First-principles data

| Compound | Space group | Case | Theory | Remark | Result |
|---|---|---|---|---|---|
| SrAgAsO4 | Cmcm | - | r²SCAN | - | formation energy -1.8 eV/atom |
| K2MnCl5Br | I4mm | - | PBEsol+DMFT | - | largest paramagnetic-state d-shell local moment at long times 3.270 μB; largest equal-time local magnetic moment of any d shell 3.479 μB |
| intermetallic TaCo2Al | Fm-3m | - | mBEEF | - | volume 13 A^3/atom |
| intermetallic HfCuAl2 | P4/mmm | - | HSE | - | Debye temperature ΘD from the average sound velocity 418.6 K |
| GaAl2Sb3 (gallium aluminum antimonide) | P3m1 | 6 GPa | WC | - | calculated minimum vertical band gap 0.803 eV |
| intermetallic V5Ni | P-1 | - | HSE | - | calculated band gap 0.0 eV |
| intermetallic La2CdCu | P4/mmm | - | HSE | - | Debye temperature ΘD from the average sound velocity 188.0 K |
| Mg2Sn3 | R-3m | - | GGA-PBEsol | without LO-TO splitting | highest phonon wavenumber at q = 0 (without LO–TO splitting) 210 cm⁻¹ |